Calculated properties

Formula; Space group; Method; Volume [Å3/atom]
BaSrZn4O6; C2/m; PBEsol; 14.0
Y3Rh2Pt; P4/mmm; r2SCAN+SOC; 20.3